DFT results

- Au2BaSi in I4_1/amd, No. 141: HSE06 theoretical E_g 0.00 eV